Computed values

crystal, case, method, remark, result
aqueous cleavage of the Hf-O bond of Hf(OH)3-OZr(OH)3 (a cluster model of doped or mixed HfO2) by HCl, "reactants plus 3 explicit H2O, preformed etchant complex conc. 1 M, incoming group attaches to the metal first", ωB97M-V/SMD//B3LYP-D4, "this method missed its lab check; the metal has fewer neighbors than in many solids, so may react far more easily than its film; the metal may hold too few waters; ωB97M-V's barriers on metals are below measured ones; forms with a further bridge, which can be much lower, were left out", "Gibbs energy barrier at 25 °C (largest rise from the reactants or any minimum reached first) 82.0 kJ/mol; log10 of the Eyring rate per bond in s⁻¹ (25 °C, 1 mol/L of preassociated etchant) -1.6"
a-InGaZnO4, "In atom (bonded to 5 O at 2.08 to 2.31 Å), quenched structure 1, no defects", r²SCAN, "such values missed their lab check, which had only other elements; a learned potential made the glass", quadrupole coupling C_Q of ¹¹⁵In -261 MHz; field-gradient asymmetry η 0.56
polar orthorhombic (Pca21) Hf0.5Zr0.5O2 with Gd on 6.25% of the cation sites and F on 3.12% of the anion sites, "stress-free, one quasi-random Hf15Zr15Gd2O62F2 cell, single domain, axis 1 the long one and 3 along the polarization as counted from fluorite", r2SCAN+rVV10, -, clamped-ion piezoelectric constant e33 0.60 C/m²; internal-strain part of the piezoelectric constant e33 -2.12 C/m²; clamped-ion elastic constant C33 425 GPa
Si DB with Si_2O backbonding near the Al2O3/Si(001) interface, "0.6 Å into the Si from interface 1, the upper (001) face of Si against Al2O3, total charge 0, reaction: Si• + HF → Si-F + H", r2SCAN + transition-state theory with a kT/h prefactor, "one path at one site in one model; a route with other bond changes is lower; the released atom ends up bonded, not free; not checked against measurements", log10 of the zero-point-corrected forward rate per second (at 125 °C) -4.0; log10 of the zero-point-corrected forward rate per second (at 400 °C) 3.1; log10 of the zero-point-corrected reverse rate per second (at 125 °C) -8.4; log10 of the zero-point-corrected reverse rate per second (at 400 °C) 0.6
antipolar orthorhombic (Pbca) Hf0.5Zr0.5O2 with Ga on 6.25% of the cation sites and compensating vacancies on 1.56% of the O sites, "clamped to the polar phase's (111) plane at -2% biaxial strain, in its own lowest orientation, one quasi-random Hf15Zr15Ga2O63 cell", HSE06 on r2SCAN+rVV10 geometries, not checked against measurements, calculated band gap (counting any defect levels) 5.05 eV
α-Al2O3, "Br incorporated on the O sublattice (Br_{O}), total magnetic moment 1 μB for q = +2 and 0 μB for q = +1, metastable configuration at q = +2", DD-r2SCAN, one charge is never the lowest (negative U); such values missed their lab check, "relaxation energy (charge +2, from the geometry of charge +1) 1.40 eV; relaxation energy (charge +1, from the geometry of charge +2) 2.40 eV"
a single Rh adatom on one layer of pseudomorphic Rh on Cu(111), -, transition-state theory on r2SCAN+rVV10, "not checked against measurements; the slab's magnetism may be an artefact; the added element's arrangement is assumed; the prefactor is assumed, and may be tenfold off; only a scale, as the barrier is under 3 kT", rate per path of hopping in the easiest direction (100 °C) 4.2e+11 s⁻¹; rate per path of hopping in the easiest direction (250 °C) 1.4e+12 s⁻¹; rate per path of hopping in the easiest direction (400 °C) 2.8e+12 s⁻¹
reaction 4 Zn(C2H5)2(g) + MoCl4(g) → Mo(s) + 4 Zn(C2H5)Cl(g) + 4 C2H4(g) + 2 H2(g), -, rev-vdW-DF2, "this method missed its lab check, putting depositions too far uphill", electronic reaction energy -0.07 eV; reaction free energy with each gas at 1 bar (200 °C) -3.77 eV; reaction free energy with each gas at 1 bar (300 °C) -4.42 eV; reaction free energy with each gas at 1 bar (400 °C) -5.07 eV
the 180° domain wall on (11-20) in wurtzite Al0.833Ga0.167N, "the armchair inversion boundary, one random arrangement of 240 sites", r2SCAN on r2SCAN+rVV10 geometries, not checked against measurements, "wall energy 301 mJ/m²; mean barrier for the wall to move one step, held flat 321 mJ/m²"
bare TiN(100), "reaction MoOCl4 → MoOCl3* + Cl* at a full inhibitor layer of pyridine (bound by pyridine → C5H4N* + ½ H2; 4.5 per nm²), less one molecule per cell,, 1.78 nm² cell", r2SCAN+rVV10, not checked against measurements, reaction energy (from the separated reactants to the adsorbed products) -2.74 eV
non-crystalline HfO2 with 6.7 surface OH groups per square nanometer, "reaction O-H* + HfI4 → O-HfI3* + HI at a full inhibitor layer of butanethiol (bound by BuSH + OH* → C4H9S* + H2O; 3.3 per nm²), 1.19 nm² of surface per supercell", r2SCAN+rVV10, not checked against measurements; one patch of a glass that a learned potential made, "transition-state energy (relative to the separated reactants) 0.25 eV; activation barrier (from the adsorbed state) 1.48 eV; shift of the transition-state energy by the inhibitor (inhibited less uninhibited surface, each at its best site) 2.39 eV; reaction energy (from the separated reactants to the adsorbed products) 0.06 eV; reaction energy (from the separated reactants to the separated products) 0.24 eV"
gas-phase reaction Sc(Me-amd)Cp2 → Sc(CH3)Cp2 + CH3NCNCH3, "Me-amd: N,N'-dimethylacetamidinate", ωB97M(2)//PBE0-D3(BJ), "the same calculation in ωB97M-V missed its lab check on main-group barriers; the saddle lies below the separated products; a bond opens before this saddle, over an unknown barrier", activation enthalpy at 298 K (one step) 246.2 kJ/mol